Simulation summary

r²SCAN run on tetragonal FGeLaRu (P4/nmm, tetragonal) (remark: metallic, and in good metals electrons carry most of the heat) finished: bulk over shear modulus = 2.03, longitudinal sound speed = 4.81 km/s, transverse sound speed = 2.62 km/s, mean sound speed = 2.93 km/s, Debye temperature = 331 K, minimum lattice thermal conductivity = 0.81 W/(m K)
r²SCAN run on tetragonal Ga4La2Pd3Sc (P-4m2, tetragonal) finished: permittivity at 633 nm (ε1) = -9.0, permittivity at 633 nm (ε2) = 14
r²SCAN run on tetragonal CrMo4Ta3 (P4/mmm, tetragonal) finished: states at the Fermi level per eV per atom of its element (Ta 5d) = 0.30, states at the Fermi level per eV per atom of its element (Mo 4d) = 0.45, states at the Fermi level per eV per atom of its element (Cr 3d) = 0.42
r2SCAN+rVV10 run on K2NaScBr6 (P21/c) finished: quadrupole coupling size (Na) = 0.388 MHz, highest NQR line (Na) = 0.214 MHz, field gradient Vzz (Sc) = 0.37 ×10²¹ V/m², field gradient's asymmetry (Sc) = 0.67, quadrupole coupling size (Sc) = 1.96 MHz, highest NQR line (Sc) = 0.400 MHz